DFT results

MgO (Fm-3m), vacancy of Mg, charge +2, spin 2, about D4h symmetry, nucleus: Mg with 6 O at 2.00 to 2.25 Å, 2.25 Å from the atom with the most spin, mean of 4 alike by DD-PBE0 on HSE06 geometries (remark: HSE06, which gave the structure, may spread the hole too far; the isotropic part lacks core polarization) → ²⁵Mg isotropic hyperfine coupling constant 1.36 MHz, dipolar hyperfine constant b(²⁵Mg) with A∥ = a + 2b -0.23 MHz